Compound & System & Method & Remark & Bader charge of Mo (ground state) [e] & Bader charge of Mo (with the core hole, counting its charge) [e] \\
\hline
clean Mo(110) & surface Mo atom (bonded to H and 10 Mo, and to F of the adsorbate; level with the adsorbate-free surface's top heavy atom) beside reacted HF (split into F (on Mo) and H (on Mo)), coverage 0.89 per nm² & r²SCAN on r²SCAN+rVV10 geometries & other products may be lower & 0.33 & -0.10 \\